Calculated properties

At the DFT-HSE06 level, Li2Zn2AsP (P-4m2) (remark: doubtful: it includes the strain energy of another functional's geometry) shows a ΔE_mix vs. F-43m LiZnP and F-43m LiZnAs of 4.451 meV atom⁻¹.